Computed values

- PdPtTe2 (palladium platinum telluride) [R3m], (11-20) face, thickness t = 6.0 Å: GGA-PBEsol calculated VBM–CBM gap 0.00 eV
- rock salt magnesium selenide, (110) face, thickness t = 9.7 Å: HSE calculated VBM–CBM gap 1.61 eV [measured: bulk MgSe (zinc blende, F-43m): band gap 4.05 eV (300 K)]